Calculated properties

Ca substituting for Cd in wurtzite cadmium monosulfide (#186) was studied in DD-RSH-CAM, where its closest calcium–sulfur distance, charge state +2 equals 2.59 Å and its off-center displacement of Ca (charge state +2) equals 0.64 Å.